* tetragonal strontium gold copper germanide (SrAuCuGe2) (space group No. 119), (1 0 0) face, thickness t = 6.5 Å: HSE06 mean density of states in a window of roughly ±0.2 eV centred on E_F 0.356 states/eV per atom
* rhombohedral yttrium scandium oxide (Y3ScO6) (space group No. 148), Au_Sc defect (site 1 of 2), site fraction 1/4: HSE06 (remark: doubtful) calculated largest energy gap near the Fermi level 2.417 eV
* TaS2 (space group R-3m), Zn substituting for Ta, 12.5% Zn: r2SCAN-L (remark: doubtful) mean density of states in a window of roughly ±0.4 eV centred on E_F 0.370 states/eV per atom
* tetragonal yttrium niobium nitride (Y4NbN5) (space group No. 79): PET-OMat-S (machine-learned potential) (remark: without LO-TO splitting) highest-frequency Γ mode without LO–TO splitting 496 cm^-1
* orthorhombic copper manganese zirconium sulfide (CuMnZrS4) (space group No. 74): r2SCAN lattice parameter along the a axis 7.267 Å, b lattice parameter 7.303 Å, c 10.14 Å
* orthorhombic GeS2 (space group No. 43), (0 1 0) face, thickness t = 9.4 Å: optB88-vdW calculated lowest direct bandgap 1.573 eV
* BaMgO2 (space group Pnma), (001) surface, 6.0 Å film: HSE06 CBM depth below vacuum 1.69 eV
* orthorhombic In8PAs7 (space group No. 25), C_As defect (site 5 of 5), site fraction 1/14: r2SCAN+rVV10 energy of substitution 3.38 eV
* rhombohedral intermetallic SrMgAgZn (space group No. 160), (11-20) face, thickness t = 9.3 Å: WC (remark: doubtful: it includes the strain energy of another functional's geometry) E_surf 0.94 J/m²
* rhombohedral intermetallic Mg5Y (space group No. 155): r2SCAN mean density of states in a window of roughly ±0.2 eV centred on E_F 0.585 states/eV per atom
* tetragonal titanium sulfide (TiS2) (space group No. 87): MS0 calculated largest energy gap near the Fermi level 0.713 eV, calculated energy gap between occupied and unoccupied states 0.713 eV; vs experiment: TiS2 (P-3m1): band gap = 0.2 eV (approximate, degenerate semiconductor)
* rhombohedral intermetallic Nb3Mo3PtAl (space group No. 146), Vac_Pt⁰ defect, 32-atom supercell, elemental reference states: r2SCAN+SOC (remark: doubtful: it includes the strain energy of another functional's geometry) ΔE_f 4.39 eV